Simulation summary

formula	space group	case	method	remark	Debye temperature derived from elastic moduli [K]
Sr2AsI	R-3m, rhombohedral	-	HISS	-	204.3
Co2P	Fm-3m, cubic	-	SevenNet-l3i5 (machine-learned potential)	-	457.3
CrAgNi2	F222, orthorhombic	-	MACE-MPA-0 (machine-learned potential)	-	348.9
Co3Al2B2	Cmmm, orthorhombic	-	PBEsol	-	619.8
Sr2AlNbO6	C2/m, monoclinic	on the lattice of Sr2TiNbO6	PBEsol	-	595.9
PtSeTe	C2/m, monoclinic	-	rVV10	-	199.0
KScTe2	R-3m, rhombohedral	-	r²SCAN	-	227.1
LiCdBN2	I-4m2	-	HSE06	-	337.3
CsHg	Pm-3m, cubic	-	MACE-MPA-0 (machine-learned potential)	-	59.65
alpha-Ta2C	-	-	AM05	-	438.7
Pt2MoTeSe5	Cm, monoclinic	-	r²SCAN	doubtful: it relaxed to a cell whose proportions differ from the given one's by over 8%	150.3
PbSi4	Imm2	-	r²SCAN	-	382.1
Ga5ScN6	Pmm2	on the lattice of Ga5AlN6	r²SCAN	-	565.8
CoAsO4	Pnc2, orthorhombic	-	r2SCAN+rVV10	-	827.5
SrRh2SiGe	I4mm, tetragonal	-	PET-MAD-S 1.6 (machine-learned potential)	-	371.0
TaAg3	P-6m2, hexagonal	-	r²SCAN	-	230.7
RbMg3CdP3	Pmm2, orthorhombic	on the lattice of CsMg3CdP3	r²SCAN	-	235.8
Sc2SbS	Pmmn, orthorhombic	-	r²SCAN	-	396.0
K2PdS2	Cmc2_1, orthorhombic	-	PBEsol	-	237.1
Sr2ZrSnO6	C2/m	-	r²SCAN	-	518.0
LiSr2AgP2	P-6m2, hexagonal	-	PBEsol	-	351.9
MoRu5	Cmmm, orthorhombic	-	r²SCAN	-	512.7
VMo6Cr	Cmmm, orthorhombic	-	HSE06	-	485.9
Bi3O4Br	P4/mmm, tetragonal	-	r²SCAN	-	251.8